GeSi3 [Cmcm], (001) surface, 7.8 Å film, hydrogen-capped | HSE06 | calculated band gap: 1.9 eV